Computed values

formula, symmetry, case, theory, remark, work function [eV]
IrPt3, Pm-3m, "(111) surface, 13.5 Å film", HSEsol, -, 5.8
hexagonal intermetallic VSn2(0001) surface, P6_422, 9.7 Å slab, r²SCAN, doubtful, 4.2
epsilon-HFeO2(100) surface, -, 8.3 Å slab, DFT-LDA, doubtful, 5.6
ScAuIn, -, "(11-20) film, about 9 Å thick, with Mg for the outermost In", r²SCAN, -, 4.2